crystal & space group & case & theory & CBM effective mass [m0] \\
\hline
rhombohedral CaHgO$_{2}$ & R-3m, rhombohedral & - & HSE06 with spin-orbit coupling where it matters, over all directions & 0.69 \\
tetragonal Ag$_{2}$BInSe$_{4}$ & I-4, tetragonal & - & HSE06 with spin-orbit coupling where it matters, over all directions & 0.14 \\
tetragonal Ge$_{3}$Os$_{2}$ & P-4c2, tetragonal & - & HSE06 with spin-orbit coupling where it matters, over all directions & 1.62 \\
scheelite-type GeHfO$_{4}$ & - & - & r2SCAN+rVV10, without spin-orbit coupling, over all directions & 0.89 \\
xenotime YPO4 & I41/amd & - & r²SCAN & 1.87 \\
OsAs12O20 & I23 & - & r2SCAN, without spin-orbit coupling, over all directions & 3.13 \\
trigonal K$_{2}$O$_{3}$Te & P-3, trigonal & - & r2SCAN, without spin-orbit coupling, over all directions & 1.25 \\
hexagonal AsKZn & P-6m2, hexagonal & - & HSE06 with spin-orbit coupling where it matters, over all directions & 0.12 \\
orthorhombic Sc$_{2}$SrTe$_{4}$ & Pnma, orthorhombic & - & r2SCAN+rVV10, without spin-orbit coupling, over all directions & 0.58 \\
tetragonal CdMgSe$_{2}$ & P-4m2, tetragonal & - & r²SCAN & 0.18 \\
LaCuOTe & P4/nmm & - & HSE06 with spin-orbit coupling where it matters, over all directions & 0.40 \\
rhombohedral AgBiP$_{2}$Se$_{6}$ & R-3, rhombohedral & carriers: electrons & HSE06 with spin-orbit coupling where it matters, over all directions & 1.17 \\